Simulation summary

migration of the B atom deeper into Mo at its (110) surface, B coverage 1.8 × 10¹⁴ cm⁻², on-surface → subsurface (to 2.15 Å depth), lowest-energy site for each by BEEF-vdW + harmonic transition-state theory on rescaled rev-vdW-DF2 geometries and vibrations (remark: not checked against measurements) → common logarithm of the first-order rate constant (s⁻¹) at 200 °C 1.9, common logarithm of the first-order rate constant (s⁻¹) at 300 °C 3.8, common logarithm of the first-order rate constant (s⁻¹) at 400 °C 5.2
outward hopping of atomic F at the Rh(111) facet, 1.8 F atoms/nm², from its most stable site 2.15 to 4.3 Å deep to that on the surface by r2SCAN+rVV10 + harmonic transition-state theory on rescaled rev-vdW-DF2 geometries and vibrations (remark: not checked against measurements; the slab may have a lower magnetic state; metastable, as a structure with a displaced host atom lies lower; a lower minimum on the inner side makes the barrier from there higher; the saddle leads to a state with a displaced host atom) → common logarithm of the first-order rate constant (s⁻¹) at 200 °C -5.3, common logarithm of the first-order rate constant (s⁻¹) at 300 °C -2.1, common logarithm of the first-order rate constant (s⁻¹) at 400 °C 0.2
gas-phase reaction Al(dmap)(CH3)2 → Al(CH3N(CH3)CH2CH(CH2)O)(CH3) + CH4, dmap: 1-dimethylamino-2-propoxide by transition-state theory on CCSD(T)//PBE0-D3(BJ) with Lindemann falloff (remark: the same calculation in ωB97M-V missed its lab check on main-group rates) → log10 of the rate constant in s⁻¹ at 300 °C in 100 Pa of N$_2$ -13.8
near-surface N diffusion into the Si-terminated NiSi$_2$(111) slab, N areal density 2.0 nm⁻², from the energetically preferred site in the top 2.58 Å to that 2.58–5.16 Å below the surface by r2SCAN+rVV10 + harmonic transition-state theory on rescaled rev-vdW-DF2 geometries and vibrations (remark: not checked against measurements; a whole plane shifted sideways, so it may depend on the slab's size) → common logarithm of the first-order rate constant (s⁻¹) at 200 °C 5.2, common logarithm of the first-order rate constant (s⁻¹) at 300 °C 6.6, common logarithm of the first-order rate constant (s⁻¹) at 400 °C 7.6